First-principles data

Task: estimate the DFT (PBEsol) result for Cd_Al in Al2Sr3As4 in C2/c (substitution level 1/8).
Answer: substitution energy 1.3 eV

Q: What does r2SCAN+rVV10 give for As_N (site 3 of 5) in Zr3Hf3CN5 in Pmm2 (substitution level 1/10)?
A: The substitution energy is 4.7 eV.

Q: What does r2SCAN+rVV10 give for La substituting for Sr in Sr-åkermanite (Sr2MgSi2O7) in P-421m (1 in 8)?
A: The substitution energy is 1.5 eV.

Q: What does HSE06 hybrid DFT give for Fe substituting for Mn in Mn in Fm-3m (1 in 27) (remark: doubtful: the cell isn't fully relaxed)?
A: The substitution energy is 2.0 eV.

Q: What does SG4 give for Se_S in stannite HgCu2GeS4 in I-42m (substitution level 1/16) (remark: doubtful: it includes the strain energy of another functional's geometry)?
A: The substitution energy is 0.2 eV.

Task: estimate the HSE06 hybrid DFT result for Rh_Mg in rock salt MgO (substitution level 1/27) (remark: doubtful: it includes the strain energy of another functional's geometry).
Answer: substitution energy 5.2 eV

Q: What does r2SCAN meta-GGA give for Co substituting for Ru in MgRuFeP2 in I-4m2 (1 in 5)?
A: The substitution energy is 0.1 eV.

Q: What does AM05 give for Pb_Ga in GaZn3O4 in I-42m (substitution level 1/4) (remark: doubtful: it includes the strain energy of another functional's geometry)?
A: The substitution energy is 1.5 eV.